Calculated properties

| Compound | System | Theory | Remark | Net Co growth per cycle (400 °C) [atoms/nm²] | Net Si growth per cycle (400 °C) [atoms/nm²] |
|---|---|---|---|---|---|
| thermal ALD of CoSi2 on Si-terminated CoSi2(111) using Co(CH2CHCH2)(CO)3 and then SiH3N(CH3)2 | doses: 10 Pa for 2 s then 100 Pa for 10 s, with 5 s purges | a mean-field microkinetic model on rev-vdW-DF2 (worse than guessing on published processes) | this model missed its lab check; growth from the precursor alone may be false; the model has no sink for the precursor's carbon, so any that stays limits growth; unlimited, CVD-like growth from an endless supply of gas, with solid C favoured; the amount may depend on the film's assumed reach | 26 | 53 |